First-principles data

When the (101) facet of tetragonal NaCu2Ga8 (I4/mmm) is calculated with r²SCAN, the surface energy γ is 0.8 J m-2.

We ran r²SCAN on LaGaO (Cmcm) and found that its mass density is 5.78 g/cm³, its formation energy with respect to competing phases is 79 meV atom⁻¹, its cohesive energy of the solid is 5.47 eV atom⁻¹ and its density of states at the Fermi level is 0.23 per eV per atom.

We ran r²SCAN on orthorhombic Li2CuNbSe2S2 (Cmm2) and found that its incompressibility is 16 GPa.

We ran r²SCAN on La2HfO2N2 (Pbam) and found that its shear modulus of elasticity is 57 GPa and its modulus of elasticity is 153 GPa.

We ran r²SCAN+rVV10 on the (10-11) facet of rhombohedral CsDyS2 (R-3m) and found that its surface energy γ is 0.6 J m-2.

When Pb3WN4 (I-43m) is calculated with r²SCAN, the V/N is 17 Å^3/atom.

We ran HSE06 on monoclinic SrB6O4N4 (C2/c) and found that its net magnetization is 0.0 Bohr magnetons per atom.

When tetragonal Mo2Si5 (I4/mmm) is calculated with GGA-PBEsol, the mass density is 5.91 g/cm³, the formation energy with respect to competing phases is 188 meV atom⁻¹ and the density of states at the Fermi level is 0.31 per eV per atom.

We ran r²SCAN on monoclinic barium metasilicate (C2/c) and found that its enthalpy of formation is -3.2 eV atom⁻¹. As measured, BaSiO3 (amorphous) has a formation enthalpy of -376 kcal/mol (298 K, glassy).

We ran r²SCAN on Co3RhSn3Ge3Te6 (R3) and found that its net magnetization is 0.0 Bohr magnetons per atom.

When Al4GeO8 (P-4m2) is calculated with r²SCAN, the shear modulus of elasticity is 131 GPa and the modulus of elasticity is 323 GPa.

We ran r²SCAN+D4 on rhombohedral Bi2GeS4 (R-3m) and found that its enthalpy of formation is -0.3 eV atom⁻¹.